DFT results

r2SCAN+rVV10 gives the strontium bismuth sulfide Sr$_{2}$BiS$_{4}$ [Pbam, orthorhombic] an optical absorption per unit volume of a small spherical particle in water between 400 and 700 nm of 3.9 μm²/μm³ and an optical absorption per unit volume of a small spherical particle in water between 700 and 1350 nm of 9.8 μm²/μm³.
DFT-r2SCAN predicts that Ca2Rh4GaAs3 [P-4m2] has a mean Bader basin volume V$_{Bader}$ of Ca of 13.2 Å³, a mean Bader basin volume V$_{Bader}$ of Rh of 19.8 Å³, a mean Bader basin volume V$_{Bader}$ of Ga of 14.4 Å³ and a mean Bader basin volume V$_{Bader}$ of As of 18.9 Å³.
DFT-r2SCAN gives the La-Rh-Cu compound La$_{2}$RhCu [P2$_{1}$/m, monoclinic] a G-modulus of 11.8 GPa, a Young's modulus E of 33.2 GPa, a Poisson ratio (ν) of 0.41, a theoretical density of 7.57 g/cm³, a bulk modulus of 60.2 GPa and an A$_{U}$ of 2.0.
DFT-r2SCAN predicts that inverse Heusler Fe$_{2}$CoSi [F$\bar{4}$3m, cubic] has a site-projected magnetic moment of Co of 1.20 Bohr magnetons and a site-projected magnetic moment of Si of -0.06 Bohr magnetons.
DFT-r2SCAN predicts that the Ni-Pt-Cu compound NiPtCu [Imm2, orthorhombic] has a free-carrier plasma energy without interband screening of 5.76 eV, a lowest bare plasma energy over all polarisations of 5.36 eV, a plasmonic quality factor −ε$_{1}$/ε$_{2}$ at 633 nm of 0.57, a solar absorptance of an opaque sample of 31 %, a T$_{lum}$ (film thickness 10 nm) of 22 % and a spectral width of the indefinite-permittivity range of 0.00 eV.
r2SCAN+rVV10 gives the indium selenide In$_{2}$Se [Cmcm, orthorhombic] a lightness (L*) of 79, a CIELAB a* of -1, a CIE 1976 b* coordinate of 1 and a colour coordinate C* (CIELAB) of 1.
DFT-r2SCAN gives the Zr-Ti-Sn compound ZrTi$_{6}$Sn$_{4}$ [R$\bar{3}$m, rhombohedral] an enthalpy of formation of -0.45 eV atom⁻¹.
r2SCAN+rVV10 predicts that the cesium gadolinium chloride Cs$_{3}$Gd$_{2}$Cl$_{9}$ [P$\bar{3}$m1, trigonal] has a d$_{NN}$(Gd–Cl) of 2.56 angstrom and a d$_{NN}$(Cs–Cl) of 3.69 angstrom.
DFT-r2SCAN predicts that Ta3Ru5 [Pbam] has an electronic DOS at the Fermi energy of 0.34 per eV per atom.
DFT-r2SCAN gives HfOS [P4/nmm, tetragonal] a mean Bader charge on hafnium atoms of 2.51 e, a mean Bader charge on oxygen atoms of -1.34 e and a mean Bader charge on sulfur atoms of -1.17 e.
DFT-HSE06 gives Rb2ZrAs2 [Ibam] a calculated band-gap energy of 1.20 eV.
r2SCAN+rVV10 gives C8H10Cl2O4Pb2 [P21/c] an occupation n_6s per Pb atom of 2.0, a DOS-weighted average of E − E$_{VBM}$ over occupied Pb 6s states of -5.44 eV, an occupation n_6p per Pb atom of 0.9, a DOS-weighted average of E − E$_{VBM}$ over occupied Pb 6p states of -3.17 eV, an occupation n_1s per H atom of 0.7 and a DOS-weighted average of E − E$_{VBM}$ over occupied H 1s states of -4.30 eV.
DFT-r2SCAN predicts that the yttrium copper germanide Y$_{2}$CuGe [Amm2, orthorhombic] has a ⟨ε$_{2}$^inter⟩ (800–2500 nm) of 24.
DFT-r2SCAN predicts that KMg4AsP2 [P4/mmm] has a CBM effective mass of 0.42 m_0.
DFT-r2SCAN gives the rhodium fluoride RhF$_{3}$ [Fd$\bar{3}$m, cubic] a B$_{0}$ of 50 GPa.
DFT-r2SCAN predicts that the magnesium rhodium iridium boride Mg$_{2}$Rh$_{3}$Ir$_{3}$B$_{4}$ [Pm, monoclinic] has an imaginary part of the interband dielectric function at 0.5 eV of 30, an imaginary part of the interband dielectric function at 0.75 eV of 21, an imaginary part of the interband dielectric function at 1 eV of 19, an imaginary part of the interband dielectric function at 1.25 eV of 14, an imaginary part of the interband dielectric function at 1.5 eV of 14 and an imaginary part of the interband dielectric function at 2 eV of 17.
r2SCAN+rVV10 gives Bi2Te2S [R3m] a CBM effective mass of 0.25 m_0.
DFT-r2SCAN gives the strontium erbium rhenium oxide Sr$_{2}$ErReO$_{6}$ [Fm$\bar{3}$m, cubic] an intraband plasma frequency of 2.05 eV, a square root of the mean-square Fermi velocity of 2.65 ×10⁵ m/s, a product of resistivity and mean free path of 32.3 ×10⁻¹⁶ Ω m² and a transport spin polarization of 100 %.
DFT-r2SCAN gives the cesium rubidium zinc fluoride Cs$_{2}$RbZnF$_{6}$ [Fm$\bar{3}$m, cubic] a N_3d(E$_{F}$) of Zn in states/(eV·Zn atom) of 1.63 and a N_2p(E$_{F}$) of F in states/(eV·F atom) of 0.78.
DFT-r2SCAN gives the Mg-Pd-In compound Mg$_{2}$PdIn$_{8}$ [P4/mmm, tetragonal] an intraband plasma frequency of 6.79 eV, a square root of the mean-square Fermi velocity of 10.8 ×10⁵ m/s, a product of resistivity and mean free path of 12.2 ×10⁻¹⁶ Ω m², a smallest principal plasma frequency of 5.85 eV, a Drude plasma energy (maximum over directions) of 7.21 eV and a ρλ along the most favorable axis of 11.1 ×10⁻¹⁶ Ω m².
r2SCAN+rVV10 shifted to the HSE06 gap predicts that C$_{20}$H$_{13}$I [R$\bar{3}$, rhombohedral] has a RI (long-wavelength limit) of 1.90, a high-frequency dielectric constant of 3.59, a n at 589 nm of 1.95, a long-wavelength refractive-index anisotropy of 0.195, a Δn(589 nm) of 0.210 and an Abbe coefficient of 22.
r2SCAN+U gives GdCrSeO$_{6}$ [P$\bar{3}$1c, trigonal] an enthalpy of formation of -2.14 eV atom⁻¹.
DFT-r2SCAN gives the Mn-Ni-Ga compound MnNiGa$_{2}$ [P4/mmm, tetragonal] a mean Bader basin volume V$_{Bader}$ of Mn of 12.5 Å³, a mean Bader basin volume V$_{Bader}$ of Ni of 12.2 Å³ and a mean Bader basin volume V$_{Bader}$ of Ga of 13.5 Å³.
DFT-r2SCAN gives the Ti-Nb-Tc compound TiNb$_{4}$Tc$_{5}$ [P4/mmm, tetragonal] a mean Bader charge on titanium atoms of 1.34 e, a mean Bader charge on niobium atoms of 1.00 e and a mean Bader charge on technetium atoms of -1.07 e.